First-principles data

Q: What does scalar-relativistic PBE0 give for an isolated pair of neutral Al and Ti atoms (lowest electronic state found, spin-unrestricted) (remark: unlike r2SCAN's)?
A: The N↑ − N↓ at 0.8 Å separation is 1.

Q: What does scalar-relativistic r²SCAN give for a single gas-phase pair of neutral Y and Bi atoms (lowest electronic state found, spin-unrestricted) (remark: spin-contaminated, so the true ground state's may differ)?
A: The N↑ − N↓ at 1.8 Å separation is 0.00 and the N↑ − N↓ at 2 Å separation is 0.00.